Computed values

| crystal | space group | case | functional | remark | result |
|---|---|---|---|---|---|
| CaZnPtGe2 | I-4m2 | - | PBEsol | - | density of states within about 0.4 eV of the Fermi level 0.335 states/eV per atom |
| BaHg2(110) slab | Imma | 8.6 Å thick film | WC | - | surface energy 1.11 J/m2 |
| Hf2TaSSe5 | - | neutral S-on-Se antisite (site 2 of 5) in a sheet, 27-atom cell | PBEsol | doubtful | density of states within about 0.4 eV of the Fermi level 0.367 states/eV per atom |
| LaZrN2 | R-3m | - | PBEsol | - | density of states within about 0.4 eV of the Fermi level 0.275 states/eV per atom |
| Ag2ZnSiS4 | Pmn2_1 | boron incorporated on the silicon sublattice, site fraction 1/4 | PBEsol | - | substitution energy 1.45 eV |
| SnGe10Si | Cm | neutral missing germanium atom (site 5 of 10), 36-atom supercell | r2SCAN | doubtful: a label or description may not fit the structure that was computed | mean outward shift of the defect site's first shell of neighbours -0.589 Å; largest shift of a host atom 2.091 Å |
| Cu3AsS4 | I-42m | Rh substituting for As, 1 in 4 | r2SCAN | - | lattice constant a 5.249 Å; lattice constant c 10.44 Å; mean distance from the doped site to its 4 nearest neighbours 2.244 Å; change in volume per atom -0.731 % |
| Mg3NiO4 | Pm-3m | Bi substituting for Ni, 1 in 8 | optPBE-vdW | doubtful: it includes the strain energy of another functional's geometry | substitution energy 3.14 eV |
| Ca3AuSn3Ge2(10-10) slab | P-62m | 19.6 Å thick film | r2SCAN | - | work function 3.04 eV |
| Sc3Cu2Al | P4/mmm | - | HSE06 | - | density of states within about 0.2 eV of the Fermi level 0.478 states/eV per atom |
| Zr2Ta2WC5 | C2/m | neutral missing zirconium atom, relative to the pure elements, supercell of 30 atoms | HSE06 | doubtful: it includes the strain energy of another functional's geometry | formation energy 6.03 eV |
| MgAl2Se4 | - | 2D sheet | HSE06 | - | ionization energy 5.52 eV |